DFT results

At the HSE06@PBE level, AlGaIn2N4 (P3m1, no. 156) (under biaxial strain of +0.5% in the (11-20) plane) shows a theoretical band gap of 1.47 eV.
At the DFT (r2SCAN) level, Hf5Si3 (P63/mcm, no. 193) shows a theoretical band gap of 0.00 eV.
According to DFT-PBEsol, GeO2 (I41/amd, no. 141) has a theoretical band gap of 2.38 eV. Measurements on GeO2 (amorphous) find an optical gap of 5.63 eV.
At the RPBE level, VGaS4 (Cmmm, no. 65) (2.5 GPa) shows a theoretical band gap of 0.00 eV.
At the HSE06@PBE level, AlGaIn2O6 (Cm, no. 8) (under biaxial strain of +4.5% in the (001) plane) shows a theoretical band gap of 2.93 eV.
At the vdW-DF-cx level, Ga2BaH2 (P-3m1, no. 164) shows a theoretical band gap of 0.00 eV.
At the DFT (LDA) level, Cu3AsSe4 (I-42m) (+2% biaxial strain in the (001) plane, other dimensions held) shows a theoretical band gap of 0.00 eV. Measurements on unstrained Cu3AsSe4 (I-42m) find a band gap of 0.88 eV (298 K).
According to HSE06@PBE, Zn2SeTe (Pmn21, no. 31) (50% unlike-species pairs, Pm ordering) has a theoretical band gap of 1.74 eV. Measurements on ZnSe0.5Te0.5 (alloy, F-43m) find a band gap of 2.3 eV.
At the HSE06@PBE level, Li2AgAs (Cmcm) (on the lattice of Li2AgSb) shows a theoretical band gap of 0.93 eV.
According to LAK, InGaAlAs3 (P63mc) has a theoretical band gap of 0.98 eV.
According to DFT-PBEsol, Mo2W3 (Fmmm, no. 69) (under biaxial strain of -2% in the (001) plane) has a theoretical band gap of 0.00 eV.
According to HSE06@PBE, an isolated sheet of Sb2AsPS8 has a theoretical band gap of 1.74 eV.
According to hybrid DFT (HSE06), TaFePb2O6 (Fm-3m, no. 225) ((111)-layered antiferromagnetic order) has a theoretical band gap of 3.50 eV.
According to hybrid DFT (HSE06), SnGeO2 (Cmc21, no. 36) has a theoretical band gap of 2.22 eV.
At the DFT-PBEsol level, GaAg4V2Si (R-3m, no. 166) (constrained to the Mn2Ag4GaSi lattice) shows a theoretical band gap of 0.00 eV.
According to HSE06@PBE, Nb2LiNaO6 (R3, no. 146) (sheared by +1.5% between the [0001] and [11-20] axes) has a theoretical band gap of 5.97 eV.